First-principles data

When Mg5Rh6Ge [Immm] is calculated with r2SCAN, the volume is 14.4 Å³ per atom.

When Mg28HgCd2ZnO32 [I4/mmm] is calculated with r2SCANh, the volume is 9.7 Å³ per atom.

When CsSmGeS4 [P212121] is calculated with r2SCAN, the volume is 28.6 Å³ per atom.

We ran r2SCAN on Sr2HoTaO6 [Fm-3m] and found that its volume is 14.4 Å³ per atom.

We ran r2SCAN+rVV10 on Ba3OTe2 [P4/nmm] and found that its volume is 38.6 Å³ per atom.

When Pt5Cu4 [I4/mmm] is calculated with r2SCAN, the volume is 13.8 Å³ per atom.

When Ca8Pt6Al(PF6)F42 [R-3] (no spin) is calculated with r2SCAN0, the volume is 14.4 Å³ per atom.

We ran r2SCAN on BaCu2Te2 [Pnma] and found that its volume is 25.9 Å³ per atom.

When MgZr7Ta8C16 [P-1] is calculated with r2SCAN, the volume is 11.9 Å³ per atom.

When Li5InSe4 [P21/m] is calculated with r2SCAN+rVV10, the volume is 20.2 Å³ per atom.

When Gd8Lu7CrO24 [P-1] is calculated with r2SCAN, the volume is 13.4 Å³ per atom.

When Nd3Pd5Sn5 [C2/m] is calculated with r2SCAN, the volume is 21.8 Å³ per atom.